Q: What does ωB97M-V/SMD//B3LYP-D4 give for the aqueous SiF₃-CH₂CH₂SiH₃ + H₃O⁺ acid hydrolysis reaction (Si–C cleavage, cluster model of SiC or SiCO) (3 further explicit waters, etchant at 1 mol/L, associative path) (remark: this method missed its lab check; probably too high, as the hydronium must stay beside the bond)?
A: The relative Gibbs energy of the pre-reactive complex (25 °C, separated reactants as zero) is 38.9 kJ/mol, the ΔG(INT) vs. separated reactants (adduct, 25 °C) is 64.8 kJ/mol, the Gibbs energy of the second transition state relative to the separated reactants (Si-O forms, Si-C breaks and 2 H transfers, 25 °C) is 182.0 kJ/mol and the relative Gibbs energy of the post-reaction complex (25 °C, separated reactants as zero) is -34.0 kJ/mol.

Task: estimate the ωB97M-V/C-PCM//B3LYP-D4 result for the aqueous cleavage of the Si-N bond of Si(OSi(OH)3)(OH)2-NHSiH3 (a cluster model of nitride with silica on it) by water (helped by NH3) (3 further explicit waters, etchant at 1 mol/L, associative path) (remark: this method missed its lab check).
Answer: relative Gibbs energy of the pre-reactive complex (25 °C, separated reactants as zero) 9.6 kJ/mol, G(TS1) − G(separated reactants) for Si–O bond formation with H transfer at 25 °C 54.0 kJ/mol, ΔG for forming the first intermediate, an adduct, from the separate reactants at 25 °C 34.3 kJ/mol, G_rel of the 2nd TS (H transfer, 25 °C, reference: reactants at infinite separation) 59.6 kJ/mol, Gibbs free energy change from the separated reactants to the second intermediate, an adduct, at 25 °C 20.1 kJ/mol and relative Gibbs energy of the post-reaction complex (25 °C, separated reactants as zero) -13.5 kJ/mol

Task: estimate the PBE0-D3(BJ)/SMD//B3LYP-D4 result for the aqueous cleavage of the Si-C bond of SiF3-CH2Si(OH)3 (a cluster model of SiC or SiCO) by HF2⁻ (3 further explicit waters, etchant at 1 mol/L, associative path) (remark: this method missed its lab check).
Answer: relative Gibbs energy of the pre-reactive complex (25 °C, separated reactants as zero) 6.0 kJ/mol, G(TS1) − G(separated reactants) for Si–F bond formation with H transfer at 25 °C 18.7 kJ/mol, ΔG for forming the first intermediate, an adduct, from the separate reactants at 25 °C -8.7 kJ/mol, free energy of the Si–F bond-forming/H-transfer transition state TS2 at 25 °C relative to the reactants at infinite separation 36.4 kJ/mol, Gibbs free energy change from the separated reactants to the second intermediate, an adduct, at 25 °C 20.8 kJ/mol and Gibbs energy of the third transition state relative to the separated reactants (Si-C breaks and 3 H transfers, 25 °C) 98.9 kJ/mol

Q: What does ωB97M-V/SMD//B3LYP-D4 give for the Si(OH)₃-GeH₃ + OH⁻ + N(CH₃)₄⁺ reaction (aqueous, Si-Ge cleavage, SiGe cluster model) (3 further explicit waters, etchant at 1 mol/L, its parts already together, associative path) (remark: this method missed its lab check)?
A: The relative Gibbs energy of the pre-reactive complex (25 °C, separated reactants as zero) is -23.6 kJ/mol, the activation free energy from the separated reactants to the first transition state (Si–O bond formation) at 25 °C is 32.4 kJ/mol, the ΔG for forming the first intermediate, an adduct, from the separate reactants at 25 °C is -5.4 kJ/mol, the G(TS2) − G(separated reactants) for the Si–Ge bond-breaking step at 25 °C is -3.1 kJ/mol, the ΔG(IM2) relative to isolated reactants (bond cleaved, new group on central atom, T = 25 °C) is -57.3 kJ/mol and the G(TS3, H transfer) − G(isolated reactants) at 25 °C is -38.1 kJ/mol.

Q: What does r²SCAN-D4/SMD//B3LYP-D4 give for the aqueous cleavage of the Al-Sb bond of AlCl2(H2O)-SbH2 (a cluster model of AlSb) by H3PO4 (3 further explicit waters, etchant at 1 mol/L, a path on which the metal first binds the new group) (remark: this method missed its lab check; includes the metal's uptake of water; the metal may hold too few waters)?
A: The relative Gibbs energy of the pre-reactive complex (25 °C, separated reactants as zero) is -2.6 kJ/mol, the G(TS1) − G(separated reactants) for Al–O bond formation with H transfer at 25 °C is 16.8 kJ/mol, the G(intermediate) − G(separated reactants) at 25 °C (bond intact, new non-aqua ligand on the metal) is -35.8 kJ/mol, the ΔG‡ of TS2 (Al–Sb scission with 2 H transfers, 25 °C) measured from the separated reactants is -1.0 kJ/mol and the relative Gibbs energy of the post-reaction complex (25 °C, separated reactants as zero) is -111.7 kJ/mol.

Q: What does ωB97M-V/SMD//B3LYP-D4 give for the aqueous oxidation of the Si-H bond of SiH2(SiH3)-H (a cluster model of silicon) by H2O2 with HCl (3 further explicit waters, etchant at 1 mol/L, its parts already together, one-step oxidation) (remark: this method missed its lab check)?
A: The relative Gibbs energy of the pre-reactive complex (25 °C, separated reactants as zero) is 29.5 kJ/mol and the relative Gibbs energy of the post-reaction complex (25 °C, separated reactants as zero) is -402.1 kJ/mol.

Q: What does PBE0-D3(BJ)/SMD//B3LYP-D4 give for the hydrolysis of the Ge-H bond of GeH₂(GeH₃)-H (a cluster model of germanium) by water assisted by H₃PO₄ in aqueous solution (3 further explicit waters, etchant at 1 mol/L, direct path with no adduct) (remark: this method missed its lab check)?
A: The relative Gibbs energy of the pre-reactive complex (25 °C, separated reactants as zero) is 28.8 kJ/mol, the ΔG_TS relative to the free reactants at 25 °C (Ge–O formed, Ge–H broken, 2 H transferred) is 146.7 kJ/mol and the relative Gibbs energy of the post-reaction complex (25 °C, separated reactants as zero) is 35.2 kJ/mol.

Task: estimate the DLPNO-CCSD(T)/CBS//B3LYP-D4 plus ωB97M-V/SMD solvation result for the aqueous cleavage of the Si-As bond of SiF3-AsH2 (a cluster model of arsenic-doped silicon) by HF (3 further explicit waters, etchant at 1 mol/L, associative path) (remark: this method missed its lab check).
Answer: relative Gibbs energy of the pre-reactive complex (25 °C, separated reactants as zero) 41.8 kJ/mol, ΔG for forming the first intermediate, an adduct, from the separate reactants at 25 °C 19.3 kJ/mol, Gibbs energy at 25 °C of the second transition state, where the silicon–oxygen bond forms, referenced to infinitely separated reactants 57.8 kJ/mol, Gibbs free energy change from the separated reactants to the second intermediate, an adduct, at 25 °C 54.1 kJ/mol and Gibbs free energy of TS3 (Si-As bond cleavage and H transfer) relative to the separated reactants at 25 °C 59.1 kJ/mol

Q: What does LC-ωPBE-D3(BJ)/SMD//B3LYP-D4 give for the oxidation of the Si–H bond in SiH₂(OH)-H by peracetic acid in aqueous solution (3 further explicit waters, etchant at 1 mol/L, multistep oxidation) (remark: this method missed its lab check)?
A: The relative Gibbs energy of the pre-reactive complex (25 °C, separated reactants as zero) is 17.0 kJ/mol, the Gibbs free energy of the first transition state (Si-O bond formation and 2 H transfers) relative to the separated reactants at 25 °C is 64.4 kJ/mol, the ΔG for forming the first intermediate, an adduct, from the separate reactants at 25 °C is 65.3 kJ/mol, the Gibbs free energy change from the separated reactants to the second intermediate, an adduct, at 25 °C is 34.1 kJ/mol, the Gibbs energy of the third transition state relative to the separated reactants (H-O forms, Si-H breaks, O-O breaks and 3 H transfers, 25 °C) is 114.8 kJ/mol and the relative Gibbs energy of the post-reaction complex (25 °C, separated reactants as zero) is -429.2 kJ/mol.

Task: estimate the ωB97M-V/C-PCM//B3LYP-D4 result for the aqueous cleavage of the Zn-O bond of Zn(OH)(H2O)2-OIn(OH)2(H2O) (a cluster model of an oxide of In, Ga, Zn or Sn, such as IGZO or ITO) by HF with H3O⁺ (3 further explicit waters, etchant at 1 mol/L, its parts already together, a path on which the metal first binds the new group) (remark: this method missed its lab check; includes the metal's uptake of water; the metal may hold too few waters; forms with a further bridge, which can be much lower, were left out).
Answer: relative Gibbs energy of the pre-reactive complex (25 °C, separated reactants as zero) -130.8 kJ/mol, activation free energy from the separated reactants to the first transition state (Zn–F bond formation) at 25 °C -120.4 kJ/mol, G(intermediate) − G(separated reactants) at 25 °C (bond intact, new non-aqua ligand on the metal) -142.3 kJ/mol, G(TS2) − G(separated reactants) for the Zn–O bond-breaking step at 25 °C -104.6 kJ/mol and relative Gibbs energy of the post-reaction complex (25 °C, separated reactants as zero) -116.0 kJ/mol

Q: What does ωB97M-V/C-PCM//B3LYP-D4 give for the reaction SiF₃-SiH(SiH₃)₂ + HF (Si-Si cleavage, aqueous, Si cluster model) (3 further explicit waters, etchant at 1 mol/L, associative path) (remark: this method missed its lab check)?
A: The relative Gibbs energy of the pre-reactive complex (25 °C, separated reactants as zero) is 29.8 kJ/mol, the G(TS1) − G(separated reactants) for Si–F bond formation with H transfer at 25 °C is 39.2 kJ/mol, the ΔG for forming the first intermediate, an adduct, from the separate reactants at 25 °C is 18.7 kJ/mol, the ΔG‡ of TS2 (Si–Si scission, 25 °C) measured from the separated reactants is 95.7 kJ/mol, the ΔG(IM2) relative to isolated reactants (bond cleaved, new group on central atom, T = 25 °C) is 85.4 kJ/mol and the relative Gibbs energy of the post-reaction complex (25 °C, separated reactants as zero) is -71.1 kJ/mol.

Task: estimate the ωB97M-V/C-PCM//B3LYP-D4 result for the rupture of the silicon–silicon bond in a SiH₂F-SiH₃ cluster representing silicon by HF together with H₃O⁺ in aqueous medium (3 further explicit waters, etchant at 1 mol/L, its parts already together, associative path) (remark: this method missed its lab check).
Answer: relative Gibbs energy of the pre-reactive complex (25 °C, separated reactants as zero) 38.2 kJ/mol, ΔG(INT) vs. separated reactants (adduct, 25 °C) 63.1 kJ/mol, free energy of the second transition state (Si–Si bond breaking with hydrogen transfer) with respect to the isolated reactants at 25 °C 146.5 kJ/mol and relative Gibbs energy of the post-reaction complex (25 °C, separated reactants as zero) -95.3 kJ/mol

Q: What does LC-ωPBE-D3(BJ)/SMD//B3LYP-D4 give for the aqueous cleavage of the Si-O bond of Si(OH)-O at a corner of the cube Si8O12, whose other corners bear H (a cluster model of SiO2) by HF2⁻ (3 further explicit waters, etchant at 1 mol/L, associative path) (remark: this method missed its lab check)?
A: The relative Gibbs energy of the pre-reactive complex (25 °C, separated reactants as zero) is 19.8 kJ/mol, the activation free energy from the separated reactants to the first transition state (Si–F bond formation) at 25 °C is 57.3 kJ/mol, the ΔG(INT) vs. separated reactants (adduct, 25 °C) is 41.4 kJ/mol, the free-energy change from the separated reactants to the second transition state (Si–O bond scission accompanied by hydrogen transfer) at 25 °C is 59.3 kJ/mol and the relative Gibbs energy of the post-reaction complex (25 °C, separated reactants as zero) is 13.9 kJ/mol.

Task: estimate the ωB97M-V/C-PCM//B3LYP-D4 result for H₃O⁺-assisted hydrolysis of Si(OSiH₃)(OH)₂–OH (a cluster mimicking SiO₂) at the Si–O bond in water (3 further explicit waters, etchant at 1 mol/L, associative path) (remark: this method missed its lab check; probably too high, as the hydronium must stay beside the bond).
Answer: relative Gibbs energy of the pre-reactive complex (25 °C, separated reactants as zero) 26.9 kJ/mol, G(TS1) − G(separated reactants) for Si–O bond formation with H transfer at 25 °C 74.1 kJ/mol, ΔG(INT) vs. separated reactants (adduct, 25 °C) 62.9 kJ/mol, free-energy change from the separated reactants to the second transition state (Si–O bond scission accompanied by hydrogen transfer) at 25 °C 69.9 kJ/mol and relative Gibbs energy of the post-reaction complex (25 °C, separated reactants as zero) 28.5 kJ/mol

Q: What does LC-ωPBE-D3(BJ)/SMD//B3LYP-D4 give for HO₂⁻ cleavage of the Si–N bond in Si(NH₂)(OH)₂–N(SiH₃)₂ (Si3N4 cluster model) in aqueous solution, without O–O bond scission (3 further explicit waters, etchant at 1 mol/L, associative path) (remark: this method missed its lab check)?
A: The relative Gibbs energy of the pre-reactive complex (25 °C, separated reactants as zero) is -11.8 kJ/mol, the activation free energy from the separated reactants to the first transition state (Si–O bond formation) at 25 °C is 45.8 kJ/mol, the ΔG for forming the first intermediate, an adduct, from the separate reactants at 25 °C is 22.4 kJ/mol, the G_rel of the 2nd TS (H transfer, 25 °C, reference: reactants at infinite separation) is 32.0 kJ/mol, the Gibbs free energy change from the separated reactants to the second intermediate, an adduct, at 25 °C is 15.7 kJ/mol and the ΔG(TS3, Si–O formation) vs. separated reactants at 25 °C is 41.5 kJ/mol.

Task: estimate the LC-ωPBE-D3(BJ)/SMD//B3LYP-D4 result for Si-O bond breaking by HF in the water-solvated Si(CH₃)(OH)₂-OSiH₃ cluster model of a low-permittivity organosilicate (4 further explicit waters, etchant at 1 mol/L, associative path) (remark: this method missed its lab check).
Answer: relative Gibbs energy of the pre-reactive complex (25 °C, separated reactants as zero) 21.0 kJ/mol, activation free energy from the separated reactants to the first transition state (Si–F bond formation) at 25 °C 71.2 kJ/mol, ΔG for forming the first intermediate, an adduct, from the separate reactants at 25 °C 60.2 kJ/mol, Gibbs free energy change from the separated reactants to the second intermediate, an adduct, at 25 °C 53.3 kJ/mol and relative Gibbs energy of the post-reaction complex (25 °C, separated reactants as zero) 16.6 kJ/mol